{"formula": "monoclinic Eu2CsI5", "sg": "#14", "xc": "r2SCAN+rVV10", "electron density of states mass [m_e]": 0.69, "effective density of conduction states at 300 K [per cm³]": 1.4e+19, "distance to the next conduction band of its spin [eV]": 0.09, "distance to the conduction bottom of the other spin [eV]": 0.43, "hole density of states mass [m_e]": 37, "effective density of valence states at 300 K [per cm³]": 5.6e+21}
{"formula": "monoclinic In2LaLiCl6", "sg": "#12", "xc": "r2SCAN+rVV10", "electron density of states mass [m_e]": 0.60, "effective density of conduction states at 300 K [per cm³]": 1.2e+19, "distance to the next conduction band [eV]": 0.56, "hole mass [m_e]": 2.0, "hole density of states mass [m_e]": 3.8, "effective density of valence states at 300 K [per cm³]": 1.8e+20}